Calculated properties

formula  space group  system  lab value  theory  remark  result
CdSe  P63/mmc  (11-20) surface, 4.1 Å film  -  PET-OMat-S (machine-learned potential)  -  surface energy 0.04 J/m²
fcc cobalt(111) slab  -  t_film = 16.0 Å  -  PBE  -  density of states within about 0.2 eV of the Fermi level 0.994 states/eV per atom; spin polarisation near the Fermi level -69.16 %; largest spin moment on one atom 1.774 μB
monoclinic InGaO3  C2/m  Zn substituting for Ga, 1 in 6  -  r2SCAN  doubtful: it includes the strain energy of another functional's geometry  substitution energy 3.29 eV
CoAlO3  R-3  -  -  PBEsol  -  volume 8.5 Å³ per atom
rock-salt potassium chloride  -  neutral O in an interstitial position (O_i), 32-atom simulation cell, Cl-rich chemical potentials  -  SevenNet-0 (machine-learned potential)  -  formation energy 1.17 eV
Cs2LiGaH5F  Cm  -  -  LDA  -  hole mass (harmonic mean over directions) 0.747 m_e
HgTe  F-43m  (110) surface, 7.1 Å film  HgTe (F-43m): ionisation energy 5.5 eV (photoelectric threshold)  PBEsol  -  ionization energy 5.01 eV
BiSbTe3  C2/m  2D slab, layer count 1  -  PET-OMAD-S+D3(BJ) (machine-learned potential)  -  cleavage energy 0.74 J/m²
GeSb2STe3  R3m  2D slab, layer count 1  -  AM05  doubtful: it includes the strain energy of another functional's geometry  formation energy -0.14 eV per atom
anatase iridium dioxide(110) slab  -  t_film = 4.1 Å  -  LDA  -  work function 5.37 eV
iron monoboride(001) slab  Cmcm  t_film = 8.8 Å  FeB (Pnma): work function 3.6 eV  PBE  -  work function 4.96 eV
barium diselenide  C2/c  -  -  PBE  doubtful  hole mass (harmonic mean over directions) 1.117 m_e